First-principles data

We ran r2SCAN+rVV10//rev-vdW-DF2 on the reaction MoO2Cl2* → MoOCl2* + O* on Si-terminated hexagonal MoSi2(10-11) (remark: the same calculation in rev-vdW-DF2 missed its lab check; the barrier may be too low, as DFT didn't follow the whole path) and found that its E_a from the adsorbed reactant is 1.28 eV and its transition-state energy referenced to the vapour-phase reactant is -2.52 eV.
When the reaction CCHCCHCHO* → CCHCCHCO* + H* on Ru(0001) is calculated with r2SCAN+rVV10//rev-vdW-DF2 (remark: the same calculation in rev-vdW-DF2 missed its lab check), the E_a from the adsorbed reactant is 0.15 eV.
We ran RPBE//rev-vdW-DF2 on CH3CH2CH2CH2(ads) → CH3CH2CH2CH(ads) + H(ads) on the Co(0001) surface and found that its E_a from the adsorbed reactant is 0.53 eV.
We ran RPBE//rev-vdW-DF2 on SiH2F2(ads) → SiH2F(ads) + F(ads) on the W(110) surface (remark: it probably has a faster way to split) and found that its E_a from the adsorbed reactant is 0.50 eV and its transition-state energy referenced to the vapour-phase reactant is -1.20 eV.